{"compound": "Li₂ZnSi", "space_group": "F4̄3m, no. 216", "method": "evGW@r²SCAN", "computed VBM–CBM gap [eV]": 0.56}
{"compound": "TiPt₂Se₆", "space_group": "P3̄m1, no. 164", "system": "at p = 4 GPa", "method": "r²SCAN+D3(BJ)", "softest optical mode frequency at q = 0 (negative if unstable) [1/cm]": 37.92}
{"compound": "Ti₂CuPb", "space_group": "P4/mmm, no. 123", "method": "GGA-PBEsol", "B_0 [GPa]": 122}
{"compound": "NaHf₂N₃", "space_group": "P3̄m1, no. 164", "system": "ε_biax = +0.5% in the (0001) plane", "method": "HSE", "computed smallest direct gap [eV]": 3.691, "strain energy E_s [meV atom⁻¹]": 0.977, "mean in-plane normal stress in the tension-positive convention [GPa]": 2.460}
{"compound": "MgBePH", "space_group": "P3m1, no. 156", "method": "GGA-PBEsol", "cell volume per atom [Å³/atom]": 11.8}
{"compound": "Si6MoWCo4", "space_group": "I4/mmm", "method": "GGA-PBEsol", "electronic density of states near the Fermi level (within about 0.4 eV) [states/eV per atom]": 0.727}
{"compound": "BeCN₂", "space_group": "I4̄2d, no. 122", "method": "GGA-PBEsol", "enthalpy of formation [eV atom⁻¹]": -0.49}
{"compound": "Al₂ZrO₅", "space_group": "Cmcm, no. 63", "method": "r²SCAN+D3(BJ)", "enthalpy of formation [eV atom⁻¹]": -3.39}